bare wurtzite ZnO(10-10), ligand transfer O* + TaF5 → O-TaF4* + F*, which hands F to a top Zn atom (originally bonded to 3 O), 1.34 nm² cell | RPBE//r²SCAN+rVV10 (remark: not checked against measurements) | E_ads before reaction (negative = bound): -1.20 eV | E(product) − E(separated reactants): -0.53 eV | ΔE (separated reactants → product, best site): -0.96 eV
bare amorphous InGaZnO4, reaction ZnEt2 → ZnEt* + Et* (dissociative adsorption), 1.16 nm² cell | HSE06-D3(BJ)//r²SCAN+rVV10 (remark: not checked against measurements; one patch of a glass that a learned potential made) | adsorption energy E_ads of the reactant (negative = exothermic): -1.66 eV | energy of reaction from isolated reactants to product: -2.04 eV | reaction energy from separated reactants to product at the most stable site found: -2.60 eV
α-cristobalite SiO2(101) surface with 4.9 single silanol groups/nm², reaction Zn-O-H* + InMe3 → Zn-O-InMe2* + CH4 (next cycle's ligand exchange; following O-H* + ZnMe2 → O-ZnMe* + CH4 and then O-ZnMe* + H2O → O-Zn(OH)* + CH4; the grafted Zn is bonded to one O and one OH of the surface), 1.63 nm² cell | r²SCAN+rVV10 (remark: not checked against measurements) | adsorption energy E_ads of the reactant (negative = exothermic): -1.12 eV
clean strained-Ge (001) surface (2×1, −3.0% in-plane strain), reaction Si2H6(g) → SiH3* + SiH3* (dissociative adsorption; the two halves go to the two atoms of one dimer) at whichever two nearby dimer atoms give the lowest path (bare Ge and bare Ge), 2.41 nm² cell | rev-vdW-DF2//r²SCAN+rVV10 (remark: not checked against measurements) | E_ads before reaction (negative = bound): -0.45 eV | energy of the product relative to the separated reactants: -1.57 eV
clean AlN(11-20) surface, reaction PH3(g) → PH2* + H* (dissociative adsorption; PH2 goes to the Al atom and H to the N atom) at two bonded surface atoms (bare Al and bare N), 1.07 nm² cell | HSE06-D3(BJ)//r²SCAN+rVV10 (remark: not checked against measurements) | adsorption energy E_ads of the reactant (negative = exothermic): -1.17 eV | energy of reaction from isolated reactants to product: -1.56 eV
clean GaAs(110) surface, reaction Al(CH3)3(g) → Al(CH3)2* + CH3* (dissociative adsorption; Al(CH3)2 goes to the Ga atom and CH3 to the As atom) at two top atoms that face each other across a trough (bare Ga and bare As), 1.35 nm² cell | RPBE//r²SCAN+rVV10 (remark: not checked against measurements) | E_ads before reaction (negative = bound): 0.01 eV | energy of the product relative to the separated reactants: 0.96 eV
β-Si3N4(0001) terminated with 6.0 NH2 and 6.0 NH groups per nm², reaction N-SiH2Cl* + N → N-SiHCl* + NH (hydrogen abstraction by a radical; following N-H* + SiH2Cl2 → N-SiH2Cl* + HCl; the grafted Si is bonded to one NH of the surface), 1.50 nm² cell | rev-vdW-DF2//r²SCAN+rVV10 (remark: not checked against measurements; no other adsorption site was searched) | adsorption energy E_ads of the reactant (negative = exothermic): -0.13 eV
OH-terminated α-Al2O3(0001) with a bridging-OH coverage of 15.3 per nm², reaction O-H* + Ni(iPr-amd)2 → O-Ni(iPr-amd)* + HiPr-amd (first ligand exchange; iPr-amd = N,N'-diisopropylacetamidinato), 1.37 nm² cell | RPBE//r²SCAN+rVV10 (remark: not checked against measurements) | E_ads before reaction (negative = bound): 1.08 eV | reaction energy with both reactants and products at infinite separation: 0.87 eV | energy change from the separated reactants to the separated products, at the energetically preferred site found: 0.75 eV | energy of the adsorbed products relative to the separated reactants, before desorption: 1.95 eV | product desorption energy: -1.08 eV